DFT results

Calculations on Ba4SrMg (P4/mmm) with DFT (r2SCAN) yield a ρ × λ (worst axis) of 75.1 ×10⁻¹⁶ Ω m² and a transport spin polarization of 8 %.
Calculations on monoclinic Ta2V3P2 (C2/m) with DFT (r2SCAN) yield a reflectivity for light of wavelength 450 nm of 51 %, a reflectivity for light of wavelength 550 nm of 53 %, a reflectivity for light of wavelength 633 nm of 57 % and a reflectivity for light of wavelength 650 nm of 58 %.
With DFT (r2SCAN), we obtain for orthorhombic LaAu2Zn4 (Cmmm) a ρ × λ (worst axis) of 25.9 ×10⁻¹⁶ Ω m².
With DFT (r2SCAN), we obtain for sanbornite (barium disilicate) a shear modulus of 11.7 GPa, a Young modulus of 31.9 GPa, a Poisson ratio (ν) of 0.36, a ρ_calc of 3.59 g/cc, a bulk modulus (K) of 37.3 GPa and an A^U of 21. When it is measured, the density is 3.7 g/cm³ (sanbornite (β, orthorhombic)).
Calculations on trigonal K3As2Br9 (P-3m1) with r2SCAN+rVV10 yield an in-plane (ab) electron effective mass of 0.32 m₀ and an effective electron mass in the c direction of 0.39 m₀.
With r2SCAN+rVV10, we obtain for KBeTiTe3 (P21/m) a volume per atom of 28.8 A^3/atom.
Calculations on Zr3Cu4Si2 (P-62m) with DFT (r2SCAN) yield an ε_1 at 633 nm of 7.6 and a dielectric loss factor ε″ at 633 nm wavelength of 24.
With DFT (r2SCAN), we obtain for tetragonal EuYIn2 (P4/mmm) a n(In 5s) per atom summed over filled states of 1.2, a barycentre of the filled part of the In 5s band referenced to the Fermi energy of -5.60 eV, a n(In 5p) per atom summed over filled states of 2.1 and a barycentre of the filled part of the In 5p band referenced to the Fermi energy of -1.83 eV.
With r2SCAN+rVV10, we obtain for trigonal TlHgUCl6 (P-31c) an energy offset ΔE to the next same-spin valence band of 0.00 eV.
Calculations on monoclinic K8NbPbAs5 (C2/c) with r2SCAN+rVV10 yield a ⟨V_Bader⟩(K) of 24.0 Å3, a ⟨V_Bader⟩(Nb) of 17.7 Å3, a ⟨V_Bader⟩(Pb) of 37.2 Å3 and a ⟨V_Bader⟩(As) of 48.0 Å3.
With DFT (r2SCAN), we obtain for LaRh2GaSi (P4/nmm) a shear modulus of 41.4 GPa, a Young modulus of 113 GPa, a Poisson ratio (ν) of 0.37, a ρ_calc of 8.14 g/cc, a bulk modulus (K) of 140 GPa and an A^U of 0.48.
With DFT (r2SCAN), we obtain for orthorhombic Zr6FeS2 (Pnnm) a mean Bader effective charge Q_B of Zr of 0.87 e, a mean Bader effective charge Q_B of Fe of -1.99 e and a mean Bader effective charge Q_B of S of -1.62 e.